DFT results

Task: estimate the PBEsol result for Ta4FeCo (I422) (+4.5% shear strain between [110] and [001]).
Answer: density of states within about 0.2 eV of the Fermi level 0.992 states/eV per atom, energy relative to the unstrained cell 6.341 meV/atom and shear stress 3.030 GPa

Task: estimate the WC result for RuGe2 (C2/m) (at 20 GPa).
Answer: density of states within about 0.2 eV of the Fermi level 0.193 states/eV per atom

Task: estimate the LDA result for Co2GeNiSi2 (P4mm, tetragonal) (fixed RuCo2GeSi2 cell).
Answer: density of states within about 0.2 eV of the Fermi level 0.680 states/eV per atom, largest spin moment on one atom 0.000 μB and spin polarisation near the Fermi level -12.22 %

Q: What does HSE06 give for the strontium nickel arsenide SrNi2As2 (I4/mmm, tetragonal) ((100)-plane biaxial strain: +3%, cell clamped out of plane)?
A: The density of states within about 0.2 eV of the Fermi level is 0.392 states/eV per atom, the energy relative to the unstrained cell is 16.10 meV/atom and the mean in-plane stress, positive in tension is 4.410 GPa.

Q: What does LDA give for ZrIn3 (I4/mmm) (+2.4% biaxial strain in the (001) plane, other dimensions held)?
A: The density of states within about 0.2 eV of the Fermi level is 0.394 states/eV per atom, the mean Fermi velocity is 5.814 10⁵ m/s, the energy relative to the unstrained cell is 15.61 meV/atom and the mean in-plane stress, positive in tension is 5.156 GPa.

Task: estimate the HSE06 result for CHf2N2Zr (P3m1, trigonal) (uniaxial ε_[11-20] = +3%, ε⊥ = 0).
Answer: density of states within about 0.2 eV of the Fermi level 0.230 states/eV per atom, energy relative to the unstrained cell 16.17 meV/atom and uniaxial stress, positive in tension 13.55 GPa

Q: What does MS-B86bl give for the barium copper indium silicide BaCuInSi2 (I-4m2, tetragonal)?
A: The density of states within about 0.2 eV of the Fermi level is 0.193 states/eV per atom.

Task: estimate the vdW-DF-cx result for C2Si3 (Cm, monoclinic) (remark: doubtful).
Answer: density of states within about 0.2 eV of the Fermi level 0.220 states/eV per atom

Task: estimate the vdW-DF-cx result for intermetallic ScPtIn (P-62m, hexagonal).
Answer: density of states within about 0.2 eV of the Fermi level 0.676 states/eV per atom

Q: What does HSEsol+SOC give for HfNSTi (P63mc, hexagonal)?
A: The density of states within about 0.2 eV of the Fermi level is 0.333 states/eV per atom.

Q: What does PBEsol+SOC give for Heusler Co2FeGe?
A: The density of states within about 0.2 eV of the Fermi level is 1.083 states/eV per atom, the largest spin moment on one atom is 2.799 μB and the largest orbital moment on one atom, in size is 0.073 μB.

Q: What does r2SCAN+SOC give for Cd4SnS5 (I4/mmm)?
A: The density of states within about 0.2 eV of the Fermi level is 0.084 states/eV per atom.

Q: What does HSE12s give for intermetallic MgYCu4 (F-43m, cubic) (fixed MgYCo4 cell)?
A: The density of states within about 0.2 eV of the Fermi level is 0.365 states/eV per atom.

Q: What does LDA give for intermetallic V2Al3 (C2/m, monoclinic) (+1% [001] uniaxial strain)?
A: The density of states within about 0.2 eV of the Fermi level is 0.421 states/eV per atom.

Q: What does HSE06 give for the niobium titanium germanide NbTiGe (I4/mmm, tetragonal) (fixed NbNiGe cell)?
A: The density of states within about 0.2 eV of the Fermi level is 0.560 states/eV per atom.

Task: estimate the PBEsol result for intermetallic Mn3Mo (Immm, orthorhombic).
Answer: density of states within about 0.2 eV of the Fermi level 1.313 states/eV per atom, mean Fermi velocity 2.531 10⁵ m/s, spin polarisation near the Fermi level 45.68 % and largest spin moment on one atom 1.540 μB

Q: What does r2SCAN+SOC give for the molybdenum carbide MoC (Cmcm, orthorhombic) (fixed MoB cell)?
A: The density of states within about 0.2 eV of the Fermi level is 0.449 states/eV per atom and the mean Fermi velocity is 5.584 10⁵ m/s.

Q: What does PBEsol give for intermetallic LaYCo (Immm, orthorhombic) (P = 2 GPa) (remark: doubtful: the average over energy may be far from the value at the Fermi level itself, and can even change the other way)?
A: The density of states within about 0.2 eV of the Fermi level is 0.918 states/eV per atom.

Q: What does HSE12s+SOC give for CaLiScIn (F-43m)?
A: The density of states within about 0.2 eV of the Fermi level is 0.552 states/eV per atom and the mean Fermi velocity is 4.085 10⁵ m/s.

Task: estimate the LDA result for MnP-type PW.
Answer: density of states within about 0.2 eV of the Fermi level 0.409 states/eV per atom

Q: What does PBEsol give for intermetallic Ni3InSn2 (P6/mmm, hexagonal) (ε_biax = -1.5% in the (0001) plane)?
A: The density of states within about 0.2 eV of the Fermi level is 0.382 states/eV per atom, the energy relative to the unstrained cell is 6.582 meV/atom and the mean in-plane stress, positive in tension is -4.316 GPa.

Task: estimate the HSE06 result for the tin germanide SnGe4 (R3m, rhombohedral) (-0.8% [0001] uniaxial strain).
Answer: density of states within about 0.2 eV of the Fermi level 0.021 states/eV per atom, energy relative to the unstrained cell 0.667 meV/atom and uniaxial stress, positive in tension -1.068 GPa

Task: estimate the HSE06 result for intermetallic AgIn2 (Fm-3m, cubic).
Answer: density of states within about 0.2 eV of the Fermi level 0.321 states/eV per atom and mean Fermi velocity 14.59 10⁵ m/s

Q: What does optB88-vdW give for the lutetium tin carbide Lu3SnC (Pm-3m, cubic)?
A: The density of states within about 0.2 eV of the Fermi level is 0.408 states/eV per atom.

Q: What does LAK give for CaHfN2 (R-3m)?
A: The density of states within about 0.2 eV of the Fermi level is 0.491 states/eV per atom and the mean Fermi velocity is 3.084 10⁵ m/s.

Q: What does AM05+SOC give for intermetallic AgCu (Pm-3m, cubic)?
A: The density of states within about 0.2 eV of the Fermi level is 0.293 states/eV per atom and the mean Fermi velocity is 12.30 10⁵ m/s.

Q: What does rVV10 give for the vanadium platinum sulfide VPt2S6 (C2/m, monoclinic) (fixed SnPt2S6 cell)?
A: The density of states within about 0.2 eV of the Fermi level is 0.519 states/eV per atom, the spin polarisation near the Fermi level is 81.98 % and the largest spin moment on one atom is 1.159 μB.

Q: What does r2SCAN+D3(BJ) give for Nb3Te2 (I4/mmm) (+2% biaxial strain in the (001) plane, other dimensions held)?
A: The density of states within about 0.2 eV of the Fermi level is 0.500 states/eV per atom and the mean in-plane stress, positive in tension is 5.306 GPa.

Task: estimate the r²SCAN result for intermetallic Nb2MoZn (P4/mmm, tetragonal) (uniaxial ε_[110] = -2.25%, ε⊥ = 0).
Answer: density of states within about 0.2 eV of the Fermi level 0.437 states/eV per atom, energy relative to the unstrained cell 8.235 meV/atom and uniaxial stress, positive in tension -7.379 GPa

Q: What does HSE06 give for intermetallic La2Ir (P-3m1, trigonal)?
A: The density of states within about 0.2 eV of the Fermi level is 0.605 states/eV per atom and the mean Fermi velocity is 5.213 10⁵ m/s.

Task: estimate the PBEsol result for GeNbPdSi (Pmn21, orthorhombic).
Answer: density of states within about 0.2 eV of the Fermi level 0.773 states/eV per atom

Task: estimate the PBEsol result for the titanium oxide Ti3O (Cmcm, orthorhombic).
Answer: density of states within about 0.2 eV of the Fermi level 1.303 states/eV per atom